Compound & Symmetry & Case & experimental value & Theory & Remark & Result \\
\hline
Sc2CO & P-6m2 & (0001) surface & - & r²SCAN & - & γ$_{surf}$ 1.51 J/m² \\
Sc2Ga4O9 & C2/m & carriers: electrons & - & HSE06 & - & smallest HSE06 direct gap between the first and second conduction bands near the band edge (up to 5 eV) 0.62 eV \\
orthorhombic TaSn$_2$ & #70 & - & - & PBEsol & - & bulk elastic modulus 115 GPa \\
cubic Mg$_3$Ni$_{20}$B$_6$ & #225 & nitrogen interstitial (N$_{\mathrm{i}}$) & - & r²SCAN & - & E$_b$ of one added N atom -1.13 eV; volume change on inserting one N atom 10.4 Å3; difference in total cell magnetic moment (with minus without one interstitial N atom) 0.00 μ_B \\
Gd3Si2O8Br & Ima2 & - & - & r²SCAN & - & total magnetic moment per atom 0.00 μB/atom \\
orthorhombic ThAs$_2$ & #62 & - & - & r²SCAN & - & bulk elastic modulus 95 GPa \\
orthorhombic Rb$_2$LiTaO$_4$ & #20 & - & - & r²SCAN & - & ΔH$_f$ -2.48 eV/atom \\
orthorhombic Ca$_3$Cu$_{12}$PdO$_{16}$ & #42 & - & - & HSE06 & - & density ρ 5.94 g/cc; signed distance to the hull of all other phases (positive above) 87 meV atom⁻¹ \\
triclinic Sr$_2$MnGe$_3$(PO$_4$)$_6$ & #1 & - & - & r2SCANh & - & atomic volume 12.0 Å^3/atom \\
monoclinic MnGeO$_3$ & - & - & MnGeO3 (orthopyroxene (enstatite type), Pbca): density = 4.777 g/cm³ (X-ray lattice constants) & HSE06 & - & calculated min. direct gap 2.91 eV; density ρ 4.86 g/cc; signed distance to the hull of all other phases (positive above) -16 meV atom⁻¹ \\
chalcopyrite BeCN$_2$ & - & - & - & r²SCAN & - & calculated band gap 4.36 eV \\
rhombohedral FeAlCr$_2$O$_6$ & #146 & - & - & HSE06 & - & atomic volume 9.4 Å^3/atom \\
rhombohedral NaAc$_3$CdO$_6$ & #160 & - & - & r²SCAN & - & density ρ 7.84 g/cc; signed distance to the hull of all other phases (positive above) 82 meV atom⁻¹; crystal binding energy relative to isolated atoms 5.51 eV/atom \\
trigonal Ta$_3$V$_{14}$S$_{32}$ & #164 & - & - & r²SCAN & the magnetic order is undecided & maximum on-site magnetic moment 1.67 μ_B; saturation magnetisation μ_0M_s 0.19 T; energy of the lowest non-ferromagnetic order relative to the ferromagnetic state -5 meV per magnetic atom \\
triclinic YWO$_4$ & #2 & - & - & HSE06 & - & calculated min. direct gap 2.23 eV \\
CsHfReN4 & R-3m & - & - & HSE06 & - & calculated band gap 2.85 eV \\
rhombohedral Y$_2$Zr$_3$CN$_4$ & #160 & - & - & r²SCAN & - & atomic volume 13.2 Å^3/atom \\
TaW3C4 & P-6m2 & - & - & r²SCAN & - & calculated band gap 0.00 eV \\
Ba3CrO5 & P4/mmm & - & - & r²SCAN & - & atomic volume 16.2 Å^3/atom \\
ScPd2Zn & I4/mmm & - & - & r²SCAN & - & shear modulus 52 GPa; Young's modulus E 139 GPa \\
Ca2PbZrO6 & P-1 & - & - & r²SCAN & - & total magnetic moment per atom 0.00 μB/atom \\
triclinic Y$_{11}$W$_{12}$SiO$_{48}$ & #1 & - & - & HSE06 & - & calculated band gap 1.24 eV \\
CsCoGa4Sb2 & P4/mmm & - & - & r²SCAN & - & total magnetic moment per atom 0.00 μB/atom \\
triclinic KNaSbAsF$_{10}$ & #1 & gap: HSE06 & - & the Bethe-Salpeter equation (on r2SCAN's bands, from HSE06's gap) & - & first bright exciton energy (based on the HSE06 gap) 3.29 eV \\